Calculated properties

Calculations on decomposition of adsorbed RhO(CH2CHCH2) to adsorbed RhO and adsorbed CH2CHCH2 on the Rh(111) surface with rev-vdW-DF2 yield a Rh-C bond length in the transition state (breaking bond) of 2.95 Å, a modulus of the imaginary harmonic frequency of the transition structure on a rigid slab of 111 cm⁻¹, a net atomic Bader charges summed over the adsorbate in the transition state of -0.52 e and a zero-point energy correction to the forward activation energy of -0.07 eV. With rev-vdW-DF2, we obtain for Rh(CO)2* → Rh(CO)* + CO* over the Si-terminated (011) facet of RhSi (MnP-type structure, b < a < c) a Rh-C bond length in the transition state (breaking bond) of 2.52 Å, a modulus of the imaginary harmonic frequency of the transition structure on a rigid slab of 91 cm⁻¹, a net atomic Bader charges summed over the adsorbate in the transition state of -0.60 e and a zero-point energy correction to the forward activation energy of -0.02 eV. With rev-vdW-DF2, we obtain for the dissociation of adsorbed Rh(C2H5) into adsorbed Rh and adsorbed C2H5 on the mixed Al/Rh-terminated RhAl(110) surface a Rh-C bond length in the transition state (breaking bond) of 2.31 Å, a modulus of the imaginary harmonic frequency of the transition structure on a rigid slab of 241 cm⁻¹, a net atomic Bader charges summed over the adsorbate in the transition state of -1.05 e and a zero-point energy correction to the forward activation energy of -0.05 eV.